{"formula": "cubic Laves phase TiCo2", "xc": "SOGGA", "density of states within about 0.4 eV of the Fermi level [states/eV per atom]": 1.380}
{"formula": "Ba2DySbS6", "sg": "Fm-3m", "xc": "r2SCAN+SOC", "density of states within about 0.4 eV of the Fermi level [states/eV per atom]": 0.361, "largest spin moment on one atom [μB]": 4.694, "largest orbital moment on one atom, in size [μB]": 1.040}
{"formula": "CdAg11Al20", "sg": "I-4m2", "xc": "PBEsol", "density of states within about 0.4 eV of the Fermi level [states/eV per atom]": 0.368}
{"formula": "Zr3S", "sg": "I-4", "xc": "r2SCAN", "density of states within about 0.4 eV of the Fermi level [states/eV per atom]": 0.735}
{"formula": "Au6In2Sn", "sg": "C2/m", "case": "neutral In-on-Au antisite (In_Au) (next to 5 Au, 4 In and 1 Sn), 27-atom host supercell", "xc": "LDA", "density of states within about 0.4 eV of the Fermi level [states/eV per atom]": 0.338}
{"formula": "Sr8Cu7Pd", "sg": "P-6m2", "case": "distant pair", "xc": "r2SCAN", "density of states within about 0.4 eV of the Fermi level [states/eV per atom]": 0.568}
{"formula": "Sr2IrZn", "sg": "R3m", "xc": "HISS", "density of states within about 0.4 eV of the Fermi level [states/eV per atom]": 0.494}
{"formula": "SrPtIn", "sg": "P31m", "case": "Pb at the In position (Pb_In), 1 out of 9", "xc": "OFR2", "density of states within about 0.4 eV of the Fermi level [states/eV per atom]": 0.491}
{"formula": "Ba2MgCu2", "sg": "P4/mbm", "xc": "N12", "density of states within about 0.4 eV of the Fermi level [states/eV per atom]": 0.677}
{"formula": "In", "sg": "I4/mmm", "xc": "HISS", "density of states within about 0.4 eV of the Fermi level [states/eV per atom]": 0.403}
{"formula": "CaPt7Sb2P2", "sg": "I4/mmm", "case": "Pb substituting for Sb, 1 in 4", "xc": "r2SCAN", "density of states within about 0.4 eV of the Fermi level [states/eV per atom]": 0.343}
{"formula": "Hf4AlGe7", "sg": "C2", "xc": "r2SCAN+SOC", "density of states within about 0.4 eV of the Fermi level [states/eV per atom]": 0.208}
{"formula": "Mg4Rh3Ni", "sg": "R-3m", "case": "Sn at the Mg position (Sn_Mg) (next to 3 Ni and 5 Rh), 1 out of 16", "xc": "r2SCAN", "density of states within about 0.4 eV of the Fermi level [states/eV per atom]": 0.438}
{"formula": "La4RhIn", "sg": "C2/c", "xc": "PBEsol", "density of states within about 0.4 eV of the Fermi level [states/eV per atom]": 1.061}
{"formula": "TaNb2VN4", "sg": "P-6m2", "case": "Ti at the vanadium position (Ti_V), 1 out of 4", "xc": "r2SCAN", "density of states within about 0.4 eV of the Fermi level [states/eV per atom]": 0.263}
{"formula": "Mg2Rh5B4", "sg": "Fmmm", "case": "N at the B position (N_B), doped with 25% nitrogen", "xc": "r2SCAN", "density of states within about 0.4 eV of the Fermi level [states/eV per atom]": 0.330}
{"formula": "Hf2TaS2Se4", "sg": "P3m1", "xc": "HSE06+D3(BJ)", "density of states within about 0.4 eV of the Fermi level [states/eV per atom]": 0.216}
{"formula": "CsCl-type PdCu", "case": "Ga at the Cu position (Ga_Cu), doped with 12.5% gallium", "xc": "WC", "density of states within about 0.4 eV of the Fermi level [states/eV per atom]": 0.486}
{"formula": "Y3SnTe2", "sg": "C2/m", "xc": "PBEsol", "density of states within about 0.4 eV of the Fermi level [states/eV per atom]": 0.342}
{"formula": "Co7Ge2Si2", "sg": "P-6m2", "xc": "LDA", "density of states within about 0.4 eV of the Fermi level [states/eV per atom]": 1.218, "largest spin moment on one atom [μB]": 0.000}
{"formula": "CuMnZrS4", "sg": "Imma", "case": "Te at the S position (Te_S) (next to 1 Cu, 1 Mn and 2 Zr), 1 out of 16", "xc": "r2SCAN", "density of states within about 0.4 eV of the Fermi level [states/eV per atom]": 0.290, "spin polarisation near the Fermi level [%]": 82.11, "net spin moment of the cell [μB]": 16, "largest spin moment on one atom [μB]": 4.134}
{"formula": "VSiTe", "sg": "P4/nmm", "xc": "optPBE-vdW", "density of states within about 0.4 eV of the Fermi level [states/eV per atom]": 0.639}
{"formula": "ordered MoAs0.5P0.5", "sg": "Pmc2_1", "xc": "optPBE-vdW", "density of states within about 0.4 eV of the Fermi level [states/eV per atom]": 0.668, "energy of mixing from MoAs and MoP in the Pnma structure [meV/atom]": 22.34}
{"formula": "Sc4Au3In", "sg": "R-3m", "case": "neutral Au vacancy (14-fold site), 32-atom cell", "xc": "r2SCAN+SOC", "density of states within about 0.4 eV of the Fermi level [states/eV per atom]": 0.712}
{"formula": "TaMoN", "sg": "P4/nmm", "case": "As at the N position (As_N), doped with 25% arsenic", "xc": "r2SCAN", "density of states within about 0.4 eV of the Fermi level [states/eV per atom]": 0.388}
{"formula": "Sr2AgZn4Ga3", "sg": "C222", "case": "Hg at the Ga position (Hg_Ga) (5-fold site), 1 out of 9", "xc": "HSE12", "density of states within about 0.4 eV of the Fermi level [states/eV per atom]": 0.320}
{"formula": "CaIrNi", "sg": "C2/m", "case": "neutral Ir-on-Ni antisite, 36-atom cell", "xc": "r2SCAN+rVV10", "density of states within about 0.4 eV of the Fermi level [states/eV per atom]": 0.670}
{"formula": "SnSi3CGe3", "sg": "Pmm2", "xc": "PBEsol", "density of states within about 0.4 eV of the Fermi level [states/eV per atom]": 0.201}
{"formula": "HfFe4Ni", "sg": "F-43m", "xc": "r2SCAN", "density of states within about 0.4 eV of the Fermi level [states/eV per atom]": 0.774, "spin polarisation near the Fermi level [%]": -56.37, "shear modulus (Hill average) [GPa]": 80.12, "Young's modulus (Hill average) [GPa]": 206.2, "elastic constant C11 [GPa]": 246.7, "elastic constant C12 [GPa]": 118.8}
{"formula": "Ag5Sn", "sg": "C2/m", "xc": "HSE06", "density of states within about 0.4 eV of the Fermi level [states/eV per atom]": 0.229}
{"formula": "ordered Hf0.25Zr0.25Ti0.5Si2", "sg": "Pmm2", "case": "neutral Zr-on-Hf antisite (Zr_Hf), 48-atom host supercell", "xc": "HSE06", "density of states within about 0.4 eV of the Fermi level [states/eV per atom]": 0.215}
{"formula": "YPtAu2", "sg": "I-4m2", "case": "neutral Pt-on-Au antisite (site 1 of 2), 36-atom cell", "xc": "r2SCAN+SOC", "density of states within about 0.4 eV of the Fermi level [states/eV per atom]": 0.315}